* Zr monomer at a close-packed step on Pt(100): RPBE (remark: the same calculation in r2SCAN+rVV10 missed its lab check on metal adatoms; the adatom is metastable, as it's lower once it enters or rearranges the surface) adatom adsorption energy at the lower step edge, referenced to the isolated atom (negative if bound) -8.712 eV